Simulation summary

the gas-phase dissociative electron attachment e⁻ + InMe(CF3) → InMe⁻ + CF3 was studied in PBE0-D3(BJ)//ωB97X-D3(BJ) (remark: not checked against measurements), where its 0 K thermochemical limit for the reaction equals 0.92 eV.

Within ωB97M-V//ωB97X-D3(BJ), the gas-phase dissociative electron attachment e⁻ + TeMe(SMe) → Te(SMe) + CH3⁻ (remark: not checked against measurements) is found to have a 0 K thermochemical limit for the reaction of 2.09 eV.

the gas-phase dissociative ionization e⁻ + MoO2F2 → MoOF2 + O⁺ + 2 e⁻ was studied in PBE0-D3(BJ)//ωB97X-D3(BJ) (remark: not checked against measurements), where its 0 K thermochemical limit for the reaction equals 19.97 eV.

the gas-phase ion-pair formation e⁻ + Si(OH)(OMe)3 → Si(OMe)3⁺ + OH⁻ + e⁻ was studied in B2GP-PLYP-D3(BJ)//ωB97X-D3(BJ) (remark: not checked against measurements), where its 0 K thermochemical limit for the reaction equals 10.08 eV.

the electron-impact fragmentation of ReH₃ gas into the cation ReH₂⁺ and the atomic anion H⁻ was studied in B2GP-PLYP-D3(BJ)//ωB97X-D3(BJ) (remark: not checked against measurements; a ground state's spin is unsure), where its 0 K thermochemical limit for the reaction equals 9.57 eV.

Within PBE0-D3(BJ)//ωB97X-D3(BJ), the gas-phase dissociative ionization e⁻ + Ru(allyl)(CO)3 → Ru(allyl)(CO)2⁺ + CO + 2 e⁻ (remark: not checked against measurements) is found to have a 0 K thermochemical limit for the reaction of 8.54 eV.

Within ωB97M-V//ωB97X-D3(BJ), the gas-phase dissociative electron attachment e⁻ + Si(OH)(OtBu)3 → Si(OtBu)3⁻ + OH (remark: not checked against measurements) is found to have a 0 K thermochemical limit for the reaction of 4.57 eV.

the gas-phase dissociative electron attachment e⁻ + CH2 → CH⁻ + H was studied in r2SCAN-D4//ωB97X-D3(BJ) (remark: not checked against measurements), where its 0 K thermochemical limit for the reaction equals 3.16 eV.